Simulation summary

Task: estimate the PBEsol on r2SCAN geometries result for dissolved Zn in Ti (P63/mmc) (remark: the same calculation in r2SCAN missed its lab check).
Answer: equilibrium interstitial diffusion activation energy Q, measured from its lowest-energy site 2.69 eV